Simulation summary

Formula; Case; Functional; Remark; Result
amorphous In-Ga-Zn oxide (In:Ga:Zn = 1:4:1); "O atom (bonded to 2 Ga and 1 Zn; 2.98 Å from the defect) (the higher in coupling of 2 such) at an O vacancy holding one H (charge +1; as H on metal; the missing O was bonded to 2 Ga and 1 Zn; nearest metals Ga at 1.9 Å, Ga at 1.9 Å, Zn at 2.3 Å, Zn at 3.6 Å and Zn at 3.7 Å)"; HSE06 on r2SCAN geometries; "such values missed their lab check; a learned potential made the glass"; nuclear quadrupole coupling constant C_Q of ¹⁷O 6.39 MHz
non-crystalline In–Ga–Zn oxide with [In]:[Ga]:[Zn] = 3:1:1; "O atom (bonded to 2 In and 2 Ga; to 2 In and 1 Ga without the defect; 3.46 Å from the defect) at interstitial H (charge -1; as a hydroxyl; nearest metals Ga at 2.5 Å, In at 2.7 Å, Ga at 2.7 Å, In at 2.9 Å and Ga at 3.1 Å)"; r2SCAN meta-GGA; "such values missed their lab check; a learned potential made the glass; it may ionize in a larger cell; metals trap two of the electrons, and in HSE06 such forms are almost never as stable as charge +1; includes a lasting rearrangement of the glass"; "nuclear quadrupole coupling constant C_Q of ¹⁷O 3.78 MHz; ηQ 0.75"
amorphous InGaZnO4 (cooled at 3 K/ps); "O atom (bonded to 1 Ga and 2 Zn; to 1 Ga and 3 Zn without the defect; 2.53 Å from the defect) at an O vacancy (charge +2; the missing O was bonded to 1 Ga and 2 Zn; nearest metals Zn at 2.2 Å, Ga at 2.7 Å, Zn at 2.8 Å, Zn at 3.0 Å and Ga at 3.5 Å)"; LAK on r2SCAN geometries; "such values missed their lab check; a learned potential made the glass; includes a lasting rearrangement of the glass"; nuclear quadrupole coupling constant C_Q of ¹⁷O 5.08 MHz
a-GaZnO (Ga:Zn = 5:1); "O atom (bonded to 3 Ga; 3.09 Å from the defect) at an O vacancy (charge +2; the missing O was bonded to 3 Ga and 1 Zn; nearest metals Ga at 1.9 Å, Ga at 2.3 Å, Zn at 2.5 Å, Ga at 2.8 Å and Ga at 3.0 Å)"; HSE06 on r2SCAN geometries; "such values missed their lab check; a learned potential made the glass; includes a lasting rearrangement of the glass"; nuclear quadrupole coupling constant C_Q of ¹⁷O 6.79 MHz
a-InZnO (In:Zn = 1:5); "O atom (bonded to 4 Zn; 2.80 Å from the defect) at an O vacancy holding two H (charge +2; as one H on metal and a hydroxyl; the missing O was bonded to 2 In and 2 Zn; nearest metals Zn at 1.9 Å, Zn at 1.9 Å, In at 2.6 Å, In at 2.9 Å and Zn at 3.3 Å)"; r2SCAN meta-GGA; "such values missed their lab check; a learned potential made the glass"; "nuclear quadrupole coupling constant C_Q of ¹⁷O 3.04 MHz; ηQ 0.38"
non-crystalline In–Ga–Zn oxide with [In]:[Ga]:[Zn] = 1:3:6; "O atom (bonded to 2 Ga and 1 Zn; 2.94 Å from the defect) at an O vacancy (charge +2; the missing O was bonded to 1 Ga and 3 Zn; nearest metals Zn at 2.0 Å, Zn at 2.1 Å, Zn at 2.1 Å, Ga at 2.5 Å and Zn at 3.2 Å)"; r2SCAN meta-GGA; "such values missed their lab check; a learned potential made the glass"; "nuclear quadrupole coupling constant C_Q of ¹⁷O 6.65 MHz; ηQ 0.18"
non-crystalline In–Ga–Zn oxide with [In]:[Ga]:[Zn] = 3:2:1; "O atom (bonded to 1 In, 1 Ga and 1 Zn; 2.87 Å from the defect) at interstitial H (charge -1; as H on metal; nearest metals Zn at 1.7 Å, In at 1.8 Å, In at 2.6 Å, In at 3.3 Å and Ga at 3.7 Å)"; LAK on r2SCAN geometries; "such values missed their lab check; a learned potential made the glass; usually not the lowest form at this charge"; nuclear quadrupole coupling constant C_Q of ¹⁷O 4.73 MHz
non-crystalline In–Ga–Zn oxide with [In]:[Ga]:[Zn] = 5:1:6; O atom (bonded to 1 In, 1 Ga and 1 Zn at 1.82 to 2.16 Å), defect-free, quenched sample 6; LAK on r2SCAN geometries; "such values missed their lab check; a learned potential made the glass"; nuclear quadrupole coupling constant C_Q of ¹⁷O 2.95 MHz
amorphous Ga-Zn oxide (Ga:Zn = 1:1); O atom (bonded to 2 Ga and 1 Zn at 1.85 to 1.96 Å), defect-free, quenched sample 4; LAK on r2SCAN geometries; "such values missed their lab check; a learned potential made the glass"; nuclear quadrupole coupling constant C_Q of ¹⁷O 5.42 MHz
non-crystalline In–Ga–Zn oxide with [In]:[Ga]:[Zn] = 3:1:2; "O atom (bonded to 1 In and 2 Ga; 3.45 Å from the defect) at interstitial H (charge -1; as a hydroxyl; nearest metals Ga at 2.3 Å, In at 2.6 Å, In at 2.8 Å, In at 2.8 Å and Ga at 3.0 Å)"; LAK on r2SCAN geometries; "such values missed their lab check; a learned potential made the glass; it may ionize in a larger cell; metals trap two of the electrons, and in HSE06 such forms are almost never as stable as charge +1"; nuclear quadrupole coupling constant C_Q of ¹⁷O 4.74 MHz
amorphous In2O3; "O atom (bonded to 3 In; 3.79 Å from the defect) at an O vacancy holding one H (charge +1; as H on metal; the missing O was bonded to 4 In; nearest metals In at 2.2 Å, In at 2.3 Å, In at 2.3 Å, In at 2.6 Å and In at 3.9 Å)"; r2SCAN meta-GGA; "such values missed their lab check; a learned potential made the glass"; "nuclear quadrupole coupling constant C_Q of ¹⁷O 5.19 MHz; ηQ 0.57"
a-GaZnO (Ga:Zn = 1:5); "O atom (bonded to 1 Ga and 2 Zn; 2.75 Å from the defect) at an O vacancy holding one H (charge +1; as H on metal; the missing O was bonded to 1 Ga and 3 Zn; nearest metals Ga at 1.7 Å, Zn at 2.0 Å, Zn at 2.3 Å, Zn at 2.4 Å and Zn at 3.4 Å)"; r2SCAN meta-GGA; "such values missed their lab check; a learned potential made the glass"; "nuclear quadrupole coupling constant C_Q of ¹⁷O 4.85 MHz; ηQ 0.26"
amorphous In-Zn oxide (In:Zn = 1:1); "O atom (bonded to 1 In and 3 Zn; 3.20 Å from the defect) at an O vacancy with one H 3.4 Å away (charge -1; as H on metal; the missing O was bonded to 3 In and 1 Zn; the metals nearest to the vacant site are Zn at 1.6 Å, In at 1.9 Å, In at 1.9 Å, In at 2.8 Å and In at 3.4 Å)"; HSE06 on r2SCAN geometries; "such values missed their lab check; a learned potential made the glass; it may ionize in a larger cell; metals trap two of the electrons, and in HSE06 such forms are almost never as stable as charge +1"; nuclear quadrupole coupling constant C_Q of ¹⁷O 2.80 MHz
a-InGaO (In:Ga = 3:1); "O atom (bonded to 2 In and 1 Ga; 2.97 Å from the defect) at interstitial H (charge -1; as H on metal; nearest metals In at 1.7 Å, In at 2.1 Å, In at 2.9 Å, Ga at 3.0 Å and In at 3.6 Å)"; LAK on r2SCAN geometries; "such values missed their lab check; a learned potential made the glass; usually not the lowest form at this charge; includes a lasting rearrangement of the glass"; nuclear quadrupole coupling constant C_Q of ¹⁷O 4.90 MHz
a-InGaO (In:Ga = 1:1); "O atom (neighbours In at 2.05 Å (which has 4 O), In at 2.16 Å (5 O), In at 2.31 Å (6 O), In at 2.35 Å (6 O); 2.18 Å from the defect) at an O vacancy (charge +2; the missing O was bonded to 3 In and 1 Ga; nearest metals In at 2.4 Å, In at 2.4 Å, Ga at 2.5 Å, In at 2.6 Å and Ga at 3.1 Å)"; LAK on r2SCAN geometries; "such values missed their lab check; a learned potential made the glass; includes a lasting rearrangement of the glass"; "nuclear quadrupole coupling constant C_Q of ¹⁷O 1.49 MHz; ηQ 0.63"
a-InZnO (In:Zn = 2:1); "O atom (bonded to 3 In and 1 Zn; 3.31 Å from the defect) at an O vacancy with one H 2.5 Å away (charge -1; as H on metal; the missing O was bonded to 4 In; the metals nearest to the vacant site are In at 1.6 Å, In at 1.9 Å, In at 2.4 Å, In at 2.6 Å and Zn at 3.6 Å)"; HSE06 on r2SCAN geometries; "such values missed their lab check; a learned potential made the glass; it may ionize in a larger cell; metals trap two of the electrons, and in HSE06 such forms are almost never as stable as charge +1"; nuclear quadrupole coupling constant C_Q of ¹⁷O 1.83 MHz
a-GaZnO (Ga:Zn = 1:2); "O atom (bonded to 1 Ga and 3 Zn; 2.64 Å from the defect) at interstitial H (charge +1; as a hydroxyl; nearest metals Ga at 2.2 Å, Ga at 2.4 Å, Zn at 2.5 Å, Zn at 2.7 Å and Zn at 2.9 Å)"; r2SCAN meta-GGA; "such values missed their lab check; a learned potential made the glass"; "nuclear quadrupole coupling constant C_Q of ¹⁷O -3.15 MHz; ηQ 0.40"
amorphous In-Ga-Zn oxide (In:Ga:Zn = 2:3:1); "O atom (bonded to 2 In and 1 Ga; 2.31 Å from the defect) at an O vacancy holding one H (charge -1; as H on metal; the missing O was bonded to 1 In, 2 Ga and 1 Zn; nearest metals Ga at 1.6 Å, Ga at 1.8 Å, Zn at 2.5 Å, In at 2.8 Å and Ga at 3.3 Å)"; LAK on r2SCAN geometries; "such values missed their lab check; a learned potential made the glass; metals trap two of the electrons, and in HSE06 such forms are almost never as stable as charge +1"; nuclear quadrupole coupling constant C_Q of ¹⁷O 5.05 MHz
a-InZnO (In:Zn = 1:3); O atom (bonded to 2 In and 1 Zn at 1.94 to 2.14 Å), defect-free, quenched sample 5; r2SCAN with semicore states; "such values missed their lab check; a learned potential made the glass; the sign means little, as η is near 1"; nuclear quadrupole coupling constant C_Q of ¹⁷O 3.80 MHz
non-crystalline In–Ga–Zn oxide with [In]:[Ga]:[Zn] = 5:1:3; "O atom (bonded to 2 In and 2 Zn; 4.00 Å from the defect) at interstitial H (charge +1; as a hydroxyl; nearest metals In at 2.6 Å, In at 2.6 Å, In at 2.7 Å, In at 2.7 Å and In at 2.8 Å)"; r2SCAN meta-GGA; "such values missed their lab check; a learned potential made the glass"; "nuclear quadrupole coupling constant C_Q of ¹⁷O 2.18 MHz; ηQ 0.77"
a-InZnO (In:Zn = 5:1); "O atom (bonded to 4 In; 3.05 Å from the defect) at an O vacancy (charge 0; the missing O was bonded to 2 In and 1 Zn; nearest metals In at 1.2 Å, In at 2.1 Å, Zn at 2.2 Å, Zn at 3.1 Å and In at 3.4 Å)"; HSE06 on r2SCAN geometries; "such values missed their lab check; a learned potential made the glass"; nuclear quadrupole coupling constant C_Q of ¹⁷O 3.77 MHz
a-InGaO (In:Ga = 1:2); O atom (bonded to 1 In and 2 Ga at 1.84 to 2.10 Å), defect-free, quenched sample 6; LAK on r2SCAN geometries; "such values missed their lab check; a learned potential made the glass"; nuclear quadrupole coupling constant C_Q of ¹⁷O 5.14 MHz
non-crystalline In–Ga–Zn oxide with [In]:[Ga]:[Zn] = 10:1:1; O atom (bonded to 3 In at 2.06 to 2.10 Å), defect-free, quenched sample 7; LAK on r2SCAN geometries; "such values missed their lab check; a learned potential made the glass"; nuclear quadrupole coupling constant C_Q of ¹⁷O 4.22 MHz
non-crystalline In–Ga–Zn oxide with [In]:[Ga]:[Zn] = 1:1:4; "O atom (bonded to 1 Ga and 2 Zn; 3.42 Å from the defect) at an O vacancy (charge +2; the missing O was bonded to 1 In, 1 Ga and 2 Zn; nearest metals Zn at 2.1 Å, Zn at 2.3 Å, Ga at 2.3 Å, In at 2.6 Å and Ga at 2.9 Å)"; HSE06 on r2SCAN geometries; "such values missed their lab check; a learned potential made the glass"; nuclear quadrupole coupling constant C_Q of ¹⁷O 4.83 MHz
amorphous In-Ga oxide (In:Ga = 2:1); O atom (bonded to 1 In and 2 Ga at 1.87 to 2.17 Å), defect-free, quenched sample 5; r2SCAN with semicore states; "such values missed their lab check; a learned potential made the glass"; nuclear quadrupole coupling constant C_Q of ¹⁷O 5.20 MHz
a-InGaO (In:Ga = 1:5); "O atom (bonded to 1 In and 2 Ga; 3.82 Å from the defect) at an O vacancy holding one H (charge -1; as H on metal; the missing O was bonded to 1 In and 2 Ga; nearest metals Ga at 1.3 Å, Ga at 1.8 Å, In at 2.4 Å, Ga at 3.1 Å and Ga at 3.6 Å)"; LAK on r2SCAN geometries; "such values missed their lab check; a learned potential made the glass; the structure isn't a minimum in HSE06; it may ionize in a larger cell; metals trap two of the electrons, and in HSE06 such forms are almost never as stable as charge +1"; nuclear quadrupole coupling constant C_Q of ¹⁷O 5.40 MHz
amorphous In-Ga-Zn oxide (In:Ga:Zn = 4:1:1); O atom (bonded to 2 In and 1 Ga at 1.91 to 2.13 Å), defect-free, quenched sample 5; LAK on r2SCAN geometries; "such values missed their lab check; a learned potential made the glass"; nuclear quadrupole coupling constant C_Q of ¹⁷O 4.88 MHz
non-crystalline In–Ga–Zn oxide with [In]:[Ga]:[Zn] = 1:2:1; O atom (bonded to 2 In and 2 Ga at 1.83 to 2.50 Å), defect-free, quenched sample 7; r2SCAN with semicore states; "such values missed their lab check; a learned potential made the glass"; nuclear quadrupole coupling constant C_Q of ¹⁷O -3.34 MHz
amorphous Ga2O3; "O atom (neighbours Ga at 1.81 Å (which has 4 O), Ga at 1.87 Å (5 O), Ga at 2.03 Å (6 O); 3.82 Å from the defect) at interstitial H (charge -1; as H on metal; nearest metals Ga at 1.6 Å, Ga at 1.8 Å, Ga at 2.8 Å, Ga at 2.8 Å and Ga at 3.0 Å)"; LAK on r2SCAN geometries; "such values missed their lab check; a learned potential made the glass; usually not the lowest form at this charge; includes a lasting rearrangement of the glass"; "nuclear quadrupole coupling constant C_Q of ¹⁷O 3.32 MHz; ηQ 0.57"
non-crystalline In–Ga–Zn oxide with [In]:[Ga]:[Zn] = 2:1:3; "O atom (bonded to 1 Ga and 3 Zn; 3.02 Å from the defect) at an O vacancy holding one H (charge -1; as H on metal; the missing O was bonded to 2 In, 1 Ga and 1 Zn; nearest metals In at 2.0 Å, In at 2.2 Å, Zn at 2.5 Å, Ga at 3.0 Å and Zn at 3.1 Å)"; HSE06 on r2SCAN geometries; "such values missed their lab check; a learned potential made the glass; metals trap two of the electrons, and in HSE06 such forms are almost never as stable as charge +1"; nuclear quadrupole coupling constant C_Q of ¹⁷O 4.30 MHz
non-crystalline In–Ga–Zn oxide with [In]:[Ga]:[Zn] = 2:1:2; "O atom (bonded to 2 In and 1 Zn; 2.76 Å from the defect) at an O vacancy holding two H (charge +2; as one H on metal and a hydroxyl; the missing O was bonded to 1 In, 1 Ga and 1 Zn; nearest metals Ga at 1.7 Å, In at 2.3 Å, Zn at 2.4 Å, In at 3.3 Å and Zn at 3.4 Å)"; HSE06 on r2SCAN geometries; "such values missed their lab check; a learned potential made the glass"; nuclear quadrupole coupling constant C_Q of ¹⁷O 5.53 MHz
non-crystalline In–Ga–Zn oxide with [In]:[Ga]:[Zn] = 1:3:2; "O atom (bonded to 1 In, 1 Ga and 1 Zn; 3.59 Å from the defect) at interstitial H (charge +1; as a hydroxyl; nearest metals Zn at 2.3 Å, Ga at 2.3 Å, Zn at 2.8 Å, Ga at 2.9 Å and Ga at 3.0 Å)"; r2SCAN meta-GGA; "such values missed their lab check; a learned potential made the glass; includes a lasting rearrangement of the glass"; "nuclear quadrupole coupling constant C_Q of ¹⁷O 6.54 MHz; ηQ 0.22"